Calculated properties

Task: estimate the PBE0-D3(BJ)//ωB97X-D3(BJ) result for the gas-phase dissociation SeEt2 → SeEt + C2H5 (remark: not checked against measurements).
Answer: bond dissociation energy at 0 K 2.53 eV

Task: estimate the ωB97M-V//ωB97X-D3(BJ) result for the reaction SiCl(NH2)3(g) → Si(NH2)3(g) + Cl(g) (remark: not checked against measurements).
Answer: bond dissociation energy at 0 K 5.20 eV

Q: What does r²SCAN+rVV10 give for WCl5 adsorbed on a full inhibitor layer of acetylacetone (enol) (bound by Hacac + NH2* → C5H7O2* + NH3; 3.4 per nm²), less one molecule per cell, on a-Si3N4 surface bearing 4.3 NH2 groups and 4.3 NH groups per nm² (1.16 nm² cell) (remark: not checked against measurements; one patch of a glass that a learned potential made; the slab has a lower form)?
A: The molecular adsorption energy (negative if bound) is -1.72 eV.

Q: What does harmonic transition-state theory on r²SCAN+rVV10//rev-vdW-DF2 give for the reaction Mo(OH)* → Mo* + OH* on Mo/Si-terminated tetragonal MoSi2(110) (remark: the same calculation in rev-vdW-DF2 missed its lab check on barriers)?
A: The log10 of the forward rate constant in s⁻¹ (200 °C) is 2.7, the log10 of the forward rate constant in s⁻¹ (300 °C) is 4.3, the log10 of the forward rate constant in s⁻¹ (400 °C) is 5.4 and the log10 of the backward rate constant in s⁻¹ (300 °C, per site at unit coverages) is 11.5.

Q: What does transition-state theory on r²SCAN+rVV10 give for the reaction Hf(MeCp)2Me(OMe) → Hf(MeCp)2(OMe)* + Me* (Hf(MeCp)2Me(OMe) = methoxo(methyl)bis(methylcyclopentadienyl)hafnium) at a full inhibitor layer of butylphosphonic acid (bound by BuPO3H2 → PC4H10O3* + ½ H2; 5.7 per nm²), less one molecule per cell, on bare Ru(0001) (1.57 nm² cell, gas at 10 Pa) (remark: not checked against measurements; a surface atom is drawn up, over an unknown barrier; from a constrained structure, not a true saddle; the reference layer relaxed to a lower form; with estimated vibrations)?
A: The log10 of the prefactor of the reaction from the adsorbed state in s⁻¹ (250 °C) is 10.4 and the log10 of the rate constant of the reaction from the adsorbed state in s⁻¹ (250 °C) is -61.8.

Task: estimate the scalar-relativistic r²SCAN result for an isolated system of one neutral zinc atom and one neutral yttrium atom (lowest electronic state found).
Answer: highest occupied orbital energy (0.6 Å apart) -3.64 eV, highest occupied orbital energy (0.7 Å apart) -3.63 eV, highest occupied orbital energy (0.8 Å apart) -3.28 eV, highest occupied orbital energy (0.9 Å apart) -3.19 eV, highest occupied orbital energy (1 Å apart) -3.14 eV and highest occupied orbital energy (1.1 Å apart) -3.06 eV

Q: What does scalar-relativistic CCSD(T) give for an isolated system of one neutral phosphorus atom and one neutral cadmium atom (lowest electronic state found, relative to the separate atoms) (remark: not checked against measurements)?
A: The interaction energy (2.4 Å apart) is 0.135 eV and the interaction energy (2.6 Å apart) is -0.021 eV.

Task: estimate the r²SCAN+rVV10//rev-vdW-DF2 result for an adlayer of (CH3)3CN on Si-terminated tetragonal WSi2(112) (1.24 nm² cell) (remark: not checked against measurements).
Answer: mean formation energy per adsorbate (0.8 per nm², against CH4(g), NH3(g) and H2(g)) 2.09 eV, mean formation energy per adsorbate (1.6 per nm², against CH4(g), NH3(g) and H2(g)) 2.10 eV, mean formation energy per adsorbate (2.4 per nm², against CH4(g), NH3(g) and H2(g)) 2.31 eV, mean formation energy per adsorbate (3.2 per nm², against CH4(g), NH3(g) and H2(g)) 2.42 eV and mean formation energy per adsorbate (4.0 per nm², against CH4(g), NH3(g) and H2(g)) 2.78 eV

Task: estimate the r²SCAN (VASP) result for In on Au's site at the intrinsic stacking fault on (111) in Au in Fm-3m.
Answer: Bader charge of In (on the site nearest the fault plane) 1.0 e, shortest In-Au distance (on the site nearest the fault plane) 2.927 Å, displacement of In off its site (on the site nearest the fault plane) 0.02 Å, Bader charge of In (far from the fault) 1.0 e, shortest In-Au distance (far from the fault) 2.924 Å and displacement of In off its site (far from the fault) 0.00 Å

Q: What does LAK give for Ba7Al4Ge9 in No. 42 (r2SCAN structure, axes c < a < b)?
A: The mean Fermi velocity is 2.96 ×10⁵ m/s.

Task: estimate the optB88-vdW//rev-vdW-DF2 result for the step from cyclo[CCH2CH2CHCCH2CH2CH]* and O* (initial state) to cyclo[CCH2CH2CHCCHCH2CH]* and OH* (final state) on the Ir(111) facet (remark: the same calculation in rev-vdW-DF2 missed its lab check).
Answer: activation barrier from the separately adsorbed reactants 1.26 eV

Q: What does LAK + Boltzmann transport give for Al-terminated C2/m CuAl(001) with one adsorbed Cl atom per cell (cut with its top layer 0.22 Å above the next (Al) layer, termination variant 1, 146 Å² surface cell, cell with β = 125°) (remark: the same calculation in r2SCAN missed its lab check on pure metals; the bare face reconstructs in this cell)?
A: The diffuseness 1 - p of electron scattering (share of drift momentum lost, 0 if specular) is 0.604, the added resistivity times thickness per surface of a thick film (averaged over current directions) is 14.20 μΩ cm nm, the added resistivity times thickness per surface of a thick film (current along [010]) is 10.22 μΩ cm nm, the added resistivity times thickness per surface of a thick film (current along [100]) is 18.17 μΩ cm nm, the diffuse-scattering cross-section per defect is 4.8 Å² and the rise in resistivity times thickness over the clean surface's, scaled to one defect per nm² is 1.13 μΩ cm nm.

Task: estimate the binary-encounter-Bethe (BEB) theory on Hartree-Fock orbitals with an ωB97M-V threshold result for gaseous B(SH)2 (name: bis(sulfanyl)boron) (remark: not checked against measurements).
Answer: total electron-impact ionization cross section at 8 eV 0.00658 Å², total electron-impact ionization cross section at 10 eV 0.287 Å², total electron-impact ionization cross section at 12 eV 0.835 Å², total electron-impact ionization cross section at 15 eV 2.15 Å², total electron-impact ionization cross section at 20 eV 4.58 Å² and total electron-impact ionization cross section at 30 eV 7.56 Å²

Task: estimate the r²SCAN+rVV10 result for the band of the Ge-Si stretch of SiH3 bonded to Ge (mixed with the motion of the slab's own bonds; one mode per cell) at the reacting site before the step SiH3* → SiH* + H2(g) (at two bonded surface atoms (Ge-SiH3 and Ge-H)) on (110)-oriented silicon with hydrogen surface termination outside the reaction site (1.3 nm² cell).
Answer: harmonic wavenumber 342 cm-1 and harmonic wavenumber with D in place of H 330 cm-1

Task: estimate the CCSD(T)//ωB97X-D3(BJ) result for the NiPr2 + Si2H5 dissociation channel of the isolated Si2H5(NiPr2) molecule (parent molecule: (diisopropylamino)disilane) (remark: not checked against measurements).
Answer: bond dissociation energy at 0 K 3.65 eV

Q: What does rev-vdW-DF2 give for the dissociation of SiCl2OC(CH3)(CHC(CH3)(O))* into SiClOC(CH3)(CHC(CH3)(O))* and Cl* on Ru/Si-terminated RuSi(110) (CsCl structure) (remark: the saddle has no imaginary mode on a rigid slab)?
A: The Si-Cl distance in the transition state (breaking bond) is 3.92 Å, the net Bader charge on the adsorbate in the transition state is -0.53 e and the zero-point correction to the forward barrier is -0.02 eV.

Q: What does r²SCAN+rVV10 give for the ligand transfer F* + SiCl2(CH3)2 → Cl* + SiFCl(CH3)2, which hands Cl to a top In atom (originally bonded to 3 O and 3 F) on fluorinated In2O3(111) surface of the bixbyite phase at a F coverage of 3.4 nm⁻² (1.78 nm² cell) (remark: not checked against measurements)?
A: The adsorption energy before reaction (negative if bound) is -0.49 eV, the reaction energy (from the separated reactants to the separated products) is -0.86 eV, the reaction energy (from the separated reactants to the adsorbed products, before desorption) is -1.35 eV and the desorption energy of the gaseous product is 0.49 eV.

Task: estimate the r²SCAN+rVV10 result for one Co atom on free-standing pristine monolayer InSe (where it lands) (remark: this method missed its lab check).
Answer: distance from the sheet's mid-plane 2.58 Å

Q: What does PBEsol on rescaled r²SCAN geometries give for a free-standing (111) nanofilm (thickness 1.19 nm) of Ag in No. 225 (5 atomic layers) (remark: this method missed its lab check on elements' work functions)?
A: The work function is 4.58 eV.

Q: What does ωB97M-V//ωB97X-D3(BJ) give for gaseous IrF6 (name: iridium hexafluoride)?
A: The F 2p share of the orbital emptied by vertical ionization is 54 %, the Ir 5d share of the orbital emptied by vertical ionization is 44 % and the root-mean-square radius of the orbital emptied by vertical ionization is 1.5 Å.

Q: What does RPBE-D3(0) on r²SCAN+rVV10 geometries give for a single HF molecule on freestanding graphene with a pore formed by removing one six-carbon ring and substituting N for the 6 edge atoms (remark: r2SCAN+rVV10 missed its lab check on the few such cases measured)?
A: The adsorption energy (in its physisorption well, negative if bound) is -0.510 eV.

Q: What does HSE06 on r²SCAN geometries give for an O atom (bonded to 1 In and 2 Ga at 1.80 to 2.14 Å) in amorphous In-Ga mixed oxide with a molar In-to-Ga ratio of 1:2 (defect-free, quenched sample 2) (remark: such values missed their lab check; a learned potential made the glass)?
A: The quadrupole coupling C_Q of ¹⁷O is 5.32 MHz.

Q: What does TASK on r²SCAN geometries give for hexagonal SiC (4H, P6₃mc) containing 7.6×10²⁰ N atoms/cm³ in place of 1.56% of the Si atoms (periodic array of neutral dopants, site beside 4 C (quasi-cubic), at the undoped r2SCAN lattice, site symmetry m, no spin-orbit coupling) (remark: not checked against measurements; another form is close in energy, and other methods may prefer it)?
A: The calculated mean energy of the minority-spin N p level in the gap (above the valence band edge) is 2.09 eV, the calculated bottom of the minority-spin N p level in the gap (above the valence band edge) is 1.85 eV, the calculated top of the minority-spin N p level in the gap (above the valence band edge) is 2.20 eV, the filling of the minority-spin N p level in the gap is 0.0 % and the share on N of the minority-spin N p level in the gap is 28 %.

Task: estimate the r²SCAN on HSE06 geometries result for the N–Cu complex (N_O–Cu_i) in quartz (SiO2) in No. 154 (charge +2, spin 1, about C1 symmetry, nucleus: O with 2 Si at 1.63 to 1.67 Å, 3.46 Å from the atom with the most spin) (remark: in a test radical the isotropic part was over 25% off the all-electron value).
Answer: isotropic ¹⁷O hyperfine coupling a -10.6 MHz and axial ¹⁷O hyperfine coupling b (A∥ = a + 2b) -2.72 MHz